Simulation summary

Calculations on an O atom (bonded to 1 Ga and 2 Zn; 3.73 Å from the defect) at interstitial H (charge +1; as a hydroxyl; nearest metals Zn at 2.3 Å, Ga at 2.4 Å, Zn at 2.6 Å, Zn at 2.8 Å and Ga at 3.1 Å) in amorphous gallium zinc oxide with an atomic Ga:Zn ratio of 2:1 with r2SCAN (remark: not checked against measurements; a learned potential made the glass; without the cell's charged background, about 0.2 eV higher per unit of positive charge; with the core hole its sign may differ) yield an initial-state O 1s binding-energy shift (relative to its element's mean in the defect-free film) of -0.56 eV and an initial-state O 1s binding-energy shift (relative to the same atom without the defect) of 0.18 eV.
With r2SCAN, we obtain for an O atom (bonded to 1 Ga and 3 Zn; 2.85 Å from the defect) at interstitial H (charge -1; as H on metal; nearest metals Zn at 1.6 Å, Zn at 1.7 Å, Zn at 2.7 Å, Zn at 3.0 Å and Zn at 3.0 Å) in amorphous In-Ga-Zn-O (In:Ga:Zn = 1:3:6) (remark: not checked against measurements; a learned potential made the glass; usually not the lowest form at this charge; without the cell's charged background, about 0.2 eV higher per unit of positive charge; with the core hole its sign may differ) an initial-state O 1s binding-energy shift (relative to its element's mean in the defect-free film) of 0.30 eV and an initial-state O 1s binding-energy shift (relative to the same atom without the defect) of -0.10 eV.
Calculations on an O atom (bonded to 2 Ga and 1 Zn; 3.77 Å from the defect) at an O vacancy (charge +2; the missing O was bonded to 1 In, 1 Ga and 1 Zn; nearest metals Zn at 2.0 Å, In at 2.3 Å, Ga at 2.9 Å, Zn at 3.2 Å and Ga at 3.3 Å) in a-InGaZnO4 at a low density of 4.75 g/cm³ with r2SCAN (remark: not checked against measurements; a learned potential made the glass; without the cell's charged background, about 0.2 eV higher per unit of positive charge; with the core hole its sign may differ) yield an initial-state O 1s binding-energy shift (relative to its element's mean in the defect-free film) of 0.83 eV and an initial-state O 1s binding-energy shift (relative to the same atom without the defect) of 0.22 eV.
Calculations on an O atom (bonded to 1 In and 2 Ga; 2.79 Å from the defect) at interstitial H (charge -1; as a hydroxyl; nearest metals Ga at 2.3 Å, In at 2.5 Å, Ga at 2.6 Å, In at 2.8 Å and Ga at 2.9 Å) in amorphous In-Ga-Zn-O (In:Ga:Zn = 1:2:1) with r2SCAN (remark: not checked against measurements; a learned potential made the glass; it may ionize in a larger cell; metals trap two of the electrons, and in HSE06 such forms are almost never as stable as charge +1; includes a lasting rearrangement of the glass; without the cell's charged background, about 0.2 eV higher per unit of positive charge; with the core hole its sign may differ) yield an initial-state O 1s binding-energy shift (relative to its element's mean in the defect-free film) of 0.26 eV and an initial-state O 1s binding-energy shift (relative to the same atom without the defect) of -0.19 eV.
With r2SCAN, we obtain for an O atom (bonded to 4 Ga; 2.63 Å from the defect) at interstitial H (charge -1; as H on metal; nearest metals Ga at 1.6 Å, Ga at 2.4 Å, Ga at 2.6 Å, Ga at 2.9 Å and Ga at 2.9 Å) in amorphous Ga2O3 (remark: not checked against measurements; a learned potential made the glass; the structure isn't a minimum in HSE06; usually not the lowest form at this charge; without the cell's charged background, about 0.2 eV higher per unit of positive charge; with the core hole its sign may differ) an initial-state O 1s binding-energy shift (relative to its element's mean in the defect-free film) of 0.54 eV and an initial-state O 1s binding-energy shift (relative to the same atom without the defect) of 0.16 eV.
With r2SCAN, we obtain for an O atom (bonded to 1 In and 2 Ga; 2.73 Å from the defect) at an O vacancy holding one H (charge +1; as H on metal; the missing O was bonded to 2 Ga and 1 Zn; nearest metals Ga at 1.7 Å, Ga at 1.9 Å, Zn at 2.0 Å, In at 3.2 Å and Zn at 3.4 Å) in amorphous In-Ga-Zn-O (In:Ga:Zn = 1:1:2) (remark: not checked against measurements; a learned potential made the glass; without the cell's charged background, about 0.2 eV higher per unit of positive charge; with the core hole its sign may differ) an initial-state O 1s binding-energy shift (relative to its element's mean in the defect-free film) of 0.29 eV and an initial-state O 1s binding-energy shift (relative to the same atom without the defect) of 0.38 eV.
Calculations on an O atom (bonded to 1 In and 3 Zn; 2.85 Å from the defect) at an O vacancy (charge +2; the missing O was bonded to 1 In, 1 Ga and 1 Zn; nearest metals In at 2.4 Å, Zn at 2.4 Å, Ga at 3.2 Å, Ga at 3.3 Å and In at 3.4 Å) in amorphous In-Ga-Zn-O (In:Ga:Zn = 1:3:2) with r2SCAN (remark: not checked against measurements; a learned potential made the glass; includes a lasting rearrangement of the glass; without the cell's charged background, about 0.2 eV higher per unit of positive charge; with the core hole its sign may differ) yield an initial-state O 1s binding-energy shift (relative to its element's mean in the defect-free film) of -0.07 eV and an initial-state O 1s binding-energy shift (relative to the same atom without the defect) of 0.20 eV.
Calculations on an O atom (bonded to 2 In and 2 Zn; 3.94 Å from the defect) at interstitial H (charge -1; as H on metal; nearest metals In at 1.9 Å, Zn at 1.9 Å, Zn at 2.4 Å, In at 2.5 Å and Ga at 3.2 Å) in amorphous In-Ga-Zn-O (In:Ga:Zn = 5:1:6) with r2SCAN (remark: not checked against measurements; a learned potential made the glass; usually not the lowest form at this charge; without the cell's charged background, about 0.2 eV higher per unit of positive charge; with the core hole its sign may differ) yield an initial-state O 1s binding-energy shift (relative to its element's mean in the defect-free film) of -0.17 eV and an initial-state O 1s binding-energy shift (relative to the same atom without the defect) of 0.11 eV.